Simulation summary

Sn2CuAu (P3m1), Zn-for-Cu substitution (Zn_Cu) (site 3 of 3), 1-in-9 replacement
functional: WC
remark: doubtful
average DOS within approximately ±0.4 eV of the Fermi level: 0.316 states/eV per atom

ordered W0.5Mo0.5S1.25Se0.75 (P3m1), Sb-for-W substitution (Sb_W) (site 1 of 2), 1-in-6 replacement
functional: r²SCAN+rVV10
remark: doubtful
total spin moment m_s of the cell: 0.110 μB
largest single-site spin moment (m_max): 0.046 μB

Zr2Sn2S7Se (P3m1), Sb substituting for Sn (site 1 of 2), 16.7% Sb
functional: PBE+D3(BJ)
lattice constant a: 3.664 Å
lattice constant c: 23.34 Å
average distance from the impurity site to the 6 nearest atoms: 2.629 Å
change in cell volume per atom: 0.198 %

ordered Hf0.25Ti0.75O2 (Immm), neutral Ti vacancy defect (v_Ti) (site 1 of 2), 36-atom simulation cell, with respect to the elemental phases
functional: MACE-MPA-0+D3(BJ) (machine-learned potential)
ΔE_f: 14.45 eV

CrCuOS (Pm), neutral Cr vacancy defect (v_Cr) (6-fold site), 32-atom simulation cell, with respect to the elemental phases
functional: PBEsol
ΔE_f: 1.69 eV

ordered In0.5Ga0.5AlO3 (R3), N-for-O substitution (N_O) (3-fold site), with 8.33% nitrogen
functional: PBE
lattice constant a: 5.093 Å
lattice constant c: 13.54 Å
average distance from the impurity site to the 3 nearest atoms: 1.996 Å
change in cell volume per atom: 1.083 %

CuPt-ordered InGaAs2 (R3m), (11-20) surface, 8.3 Å film
functional: PBE
E_vac − E_VBM: 4.86 eV

WAlGaO6 (P-421m), (100) surface plane, 9.2 Å thin film
functional: LDA
E_vac − E_VBM: 7.86 eV

zinc blende Si0.5Ge0.5, (110) surface plane, 15.8 Å film with H-terminated surfaces
functional: r2SCAN
E_vac − E_VBM: 4.61 eV

GaSc2N3, film with its surfaces parallel to the (10-10) planes, ≈8-Å-thick layer, film plane {211} in the underlying cubic frame, outermost Sc exchanged for Y
functional: PBEsol
mean nearest-neighbor separation: 2.021 Å
thickness between the outermost atoms: 7.766 Å
nearest-neighbor distance between a substituted site and the rest of the film: 2.195 Å

Sn5SiGe6 (P31m)
functional: PBE
remark: doubtful
Debye temperature from elastic wave velocities: 265.1 K

ordered Sn0.5Ge1.5SiN4 (Pm)
functional: PBEsol
lattice constant a: 8.026 Å
lattice parameter b: 3.077 Å
lattice constant c: 8.060 Å

NiFeLi2O4 (I-4m2)
functional: LDA
remark: doubtful
average DOS within approximately ±0.4 eV of the Fermi level: 0.557 states/eV per atom
spin polarization ratio near the Fermi energy: -45.20 %

wurtzite ZnTe (P63mc), (11-20) surface, 6.4 Å film
functional: PBEsol
E_vac − E_VBM: 5.47 eV
experimental value: ZnTe (cubic): ionisation energy 5.76 eV (298 K, photoelectric threshold)

AlGa2As3 (P3m1)
functional: HSE06@PBE
computed largest gap near E_F: 1.266 eV
computed E_gap (HOMO-LUMO): 1.266 eV

SnS (stannous sulfide) (Pnma), (110) surface plane, 3.8 Å thin film
functional: WC
EA: 4.19 eV
experimental value: SnS (Pnma): electron affinity 3.65 eV (single crystal, 300 K, XPS and IPES)

PbF2 (plumbous fluoride), film with its surfaces parallel to the (001) planes, ~8 Å thick, outermost Pb replaced by Cd
functional: PBEsol
EA: 3.64 eV

WMoS2Te2 (Cm), sheet, 1 layer
functional: HSE06@PBE
EA: 3.61 eV

Li2SO (P63mc)
functional: PBEsol
enthalpy of formation: -1.17 eV/atom

MoReWS6, two-dimensional crystal
functional: LDA
remark: doubtful
average DOS within approximately ±0.4 eV of the Fermi level: 0.463 states/eV per atom

NiRu (R-3m), Pt-for-Ni substitution (Pt_Ni), 1-in-16 replacement
functional: LDA
average DOS within approximately ±0.4 eV of the Fermi level: 1.498 states/eV per atom

ordered InSb0.75As0.25 (P-43m), neutral In vacancy defect (v_In), calculated in a cell of 32 atoms
functional: PBEsol
remark: doubtful: the moment doesn't fit the electron count, so bands are partly filled on this k-mesh
total spin moment m_s of the cell: 0.877 μB
largest single-site spin moment (m_max): 0.055 μB

Co4HfZrSi4 (Cmmm)
functional: PBE
average DOS within approximately ±0.4 eV of the Fermi level: 0.583 states/eV per atom
ΔE_mix vs. I4/mmm Co2HfSi2 and I4/mmm Co2ZrSi2: 0.248 meV atom⁻¹

ordered Sc0.6In0.2Al0.2N (Cm), (010) surface plane, 6.7 Å thin film
functional: PBEsol
mean nearest-neighbor separation: 2.128 Å
film thickness t from the outermost nuclear positions: 4.537 Å
min. internuclear distance: 2.022 Å